Formula, Symmetry, System, Method, Calculated smallest direct gap [eV]
PtNa2H6, "Fm-3m, #225", +1% biaxial strain in the (001) plane, GW (G0W0@PBE), 6.598